First-principles data

CoNi2B3 in Cmcm, no. 63 by r²SCAN -> modulus of elasticity in shear 136 GPa, Young modulus 353 GPa
BaGa2GeTe5 in Pc by r²SCAN -> ρ_calc 5.16 g cm⁻³, signed distance to the hull of all other phases (positive above) 185 meV per atom, energy of cohesion 3.12 eV/atom, DOS(EF) 0.04 per eV per atom